Simulation summary

[LAK on r2SCAN geometries] non-crystalline In-Ga oxide of metal composition In:Ga = 1:5, O atom (neighbours Ga at 1.87 Å (which has 3 O), Ga at 1.92 Å (4 O), In at 2.19 Å (5 O); 2.37 Å from the defect) at an O vacancy (charge +1; the missing O was bonded to 1 In and 3 Ga; nearest metals Ga at 1.9 Å, Ga at 2.2 Å, Ga at 2.3 Å, In at 2.5 Å and Ga at 3.4 Å) (remark: a learned potential made the glass; this form is never the stable one in HSE06): N_s↑ − N_s↓ in the atom's PAW sphere = 0.009 electrons, atomic p spin population (PAW sphere) = 0.050 electrons
[HSE06 on r2SCAN geometries] a-InGaZnO4 model prepared by cooling at 3 K/ps, Ga atom (neighbours O at 1.81, 1.85 and 1.94 Å; nearest metal Zn at 2.99 Å; 1.82 Å from the defect) with the most spin in its sphere at an O vacancy (charge +1; the missing O was bonded to 1 In, 1 Ga and 2 Zn; nearest metals Ga at 1.8 Å, Zn at 2.1 Å, Zn at 2.5 Å, In at 2.6 Å and Ga at 3.5 Å) (remark: a learned potential made the glass; it may ionize in a larger cell; this form is never the stable one in HSE06): N_s↑ − N_s↓ in the atom's PAW sphere = 0.075 electrons, atomic p spin population (PAW sphere) = 0.081 electrons, n_d↑ − n_d↓ in the atom's PAW sphere = 0.013 electrons
[LAK on r2SCAN geometries] a-In–Ga–Zn–O with cation ratio In:Ga:Zn = 2:1:1, In atom (neighbours O at 2.07, 2.12, 2.12, 2.16 and 2.20 Å; nearest metal Zn at 3.04 Å; 4.13 Å from the defect) at interstitial H (charge 0; as H on metal; nearest metals Zn at 1.7 Å, In at 2.1 Å, Zn at 2.6 Å, In at 2.8 Å and In at 3.0 Å) (remark: a learned potential made the glass; the structure isn't a minimum in HSE06; this form is never the stable one in HSE06): N_s↑ − N_s↓ in the atom's PAW sphere = -0.002 electrons, atomic p spin population (PAW sphere) = -0.002 electrons, n_d↑ − n_d↓ in the atom's PAW sphere = 0.001 electrons
[HSE06 on r2SCAN geometries] a-In–Ga–Zn–O with cation ratio In:Ga:Zn = 1:3:6, Ga atom (neighbours O at 1.83, 1.85 and 1.86 Å; nearest metal Zn at 2.88 Å; 1.85 Å from the defect) with the most spin in its sphere at an O vacancy (charge +1; the missing O was bonded to 1 In, 1 Ga and 2 Zn; nearest metals Ga at 1.9 Å, Zn at 2.0 Å, Zn at 2.3 Å, In at 2.8 Å and Ga at 3.5 Å) (remark: a learned potential made the glass; this form is never the stable one in HSE06): N_s↑ − N_s↓ in the atom's PAW sphere = 0.054 electrons, atomic p spin population (PAW sphere) = 0.078 electrons, n_d↑ − n_d↓ in the atom's PAW sphere = 0.015 electrons
[LAK on r2SCAN geometries] amorphous In-Ga-Zn oxide (In:Ga:Zn = 1:1:2), O atom (neighbours Ga at 1.87 Å (which has 4 O), In at 2.06 Å (5 O), In at 2.18 Å (4 O); 2.77 Å from the defect) at an O vacancy (charge +1; the missing O was bonded to 3 In and 1 Zn; nearest metals In at 2.0 Å, Zn at 2.0 Å, In at 2.4 Å, In at 2.8 Å and Zn at 3.7 Å) (remark: a learned potential made the glass; this form is never the stable one in HSE06): N_s↑ − N_s↓ in the atom's PAW sphere = 0.012 electrons, atomic p spin population (PAW sphere) = 0.063 electrons
[r²SCAN] non-crystalline Ga-Zn oxide of metal composition Ga:Zn = 1:5, Ga atom (neighbours O at 1.85, 1.86 and 1.87 Å; nearest metal Zn at 3.05 Å; 1.67 Å from the defect) with the most spin in its sphere at an O vacancy (charge +1; the missing O was bonded to 1 Ga and 2 Zn; nearest metals Ga at 1.7 Å, Zn at 1.9 Å, Zn at 2.0 Å, Ga at 3.1 Å and Zn at 3.2 Å) (remark: a learned potential made the glass; this form is never the stable one in HSE06): N_s↑ − N_s↓ in the atom's PAW sphere = 0.072 electrons, atomic p spin population (PAW sphere) = 0.093 electrons, n_d↑ − n_d↓ in the atom's PAW sphere = 0.007 electrons
[r²SCAN] a-In–Ga–Zn–O with cation ratio In:Ga:Zn = 2:1:2, In atom (neighbours O at 1.99, 2.02, 2.10 and 2.10 Å; nearest metal Zn at 3.17 Å; 3.18 Å from the defect) at interstitial H (charge 0; as H on metal; nearest metals Zn at 1.7 Å, Zn at 2.8 Å, Ga at 2.9 Å, In at 3.2 Å and In at 3.3 Å) (remark: a learned potential made the glass; the structure isn't a minimum in HSE06; this form is never the stable one in HSE06): N_s↑ − N_s↓ in the atom's PAW sphere = -0.001 electrons, atomic p spin population (PAW sphere) = -0.001 electrons, n_d↑ − n_d↓ in the atom's PAW sphere = 0.000 electrons
[HSE06 on r2SCAN geometries] a-In–Ga–Zn–O with cation ratio In:Ga:Zn = 1:4:1, In atom (neighbours O at 2.05, 2.08, 2.11, 2.19 and 2.27 Å; nearest metal Ga at 2.92 Å; 3.87 Å from the defect) at an O vacancy (charge +1; the missing O was bonded to 3 Ga; nearest metals Ga at 1.8 Å, Ga at 2.0 Å, Ga at 2.2 Å, Ga at 3.1 Å and Zn at 3.1 Å) (remark: a learned potential made the glass; it may ionize in a larger cell; this form is never the stable one in HSE06): N_s↑ − N_s↓ in the atom's PAW sphere = 0.006 electrons, atomic p spin population (PAW sphere) = 0.002 electrons, n_d↑ − n_d↓ in the atom's PAW sphere = 0.000 electrons
[r²SCAN] non-crystalline Ga-Zn oxide of metal composition Ga:Zn = 2:1, O atom (neighbours Ga at 1.86 Å (which has 4 O), Ga at 1.89 Å (4 O), Ga at 2.20 Å (4 O); 1.62 Å from the defect) at an O vacancy (charge +1; the missing O was bonded to 3 Ga; nearest metals Ga at 1.6 Å, Ga at 1.9 Å, Ga at 2.1 Å, Zn at 3.2 Å and Ga at 3.2 Å) (remark: a learned potential made the glass; this form is never the stable one in HSE06): N_s↑ − N_s↓ in the atom's PAW sphere = 0.013 electrons, atomic p spin population (PAW sphere) = 0.079 electrons
[HSE06 on r2SCAN geometries] Ga2O3 in the amorphous phase, Ga atom (neighbours O at 1.88, 1.90 and 1.92 Å; H at 1.71 Å; nearest metal Ga at 3.10 Å; 1.71 Å from the defect) at an O vacancy holding one H (charge 0; as H on metal; the missing O was bonded to 3 Ga; nearest metals Ga at 1.8 Å, Ga at 1.8 Å, Ga at 1.9 Å, Ga at 3.1 Å and Ga at 3.7 Å) (remark: a learned potential made the glass; this form is never the stable one in HSE06): N_s↑ − N_s↓ in the atom's PAW sphere = 0.013 electrons, atomic p spin population (PAW sphere) = 0.023 electrons, n_d↑ − n_d↓ in the atom's PAW sphere = 0.010 electrons
[HSE06 on r2SCAN geometries] amorphous In-Ga-Zn oxide (In:Ga:Zn = 1:2:1), Ga atom (neighbours O at 1.87, 1.90, 1.92, 2.01 and 2.02 Å; nearest metal Ga at 2.88 Å; 5.08 Å from the defect) at an O vacancy (charge +1; the missing O was bonded to 1 In, 2 Ga and 1 Zn; nearest metals Ga at 1.8 Å, In at 2.4 Å, Ga at 2.4 Å, Zn at 2.4 Å and Ga at 3.5 Å) (remark: a learned potential made the glass; this form is never the stable one in HSE06): N_s↑ − N_s↓ in the atom's PAW sphere = 0.002 electrons, atomic p spin population (PAW sphere) = 0.002 electrons, n_d↑ − n_d↓ in the atom's PAW sphere = 0.001 electrons
[HSE06 on r2SCAN geometries] amorphous In-Zn oxide (In:Zn = 1:2), In atom (neighbours O at 2.06, 2.08, 2.17, 2.20 and 2.22 Å; nearest metal Zn at 2.91 Å; 3.12 Å from the defect) at interstitial H (charge 0; as H on metal; nearest metals Zn at 1.8 Å, Zn at 1.8 Å, In at 3.0 Å, In at 3.1 Å and Zn at 3.2 Å) (remark: a learned potential made the glass; the structure isn't a minimum in HSE06; this form is never the stable one in HSE06): N_s↑ − N_s↓ in the atom's PAW sphere = -0.001 electrons, atomic p spin population (PAW sphere) = -0.001 electrons, n_d↑ − n_d↓ in the atom's PAW sphere = 0.000 electrons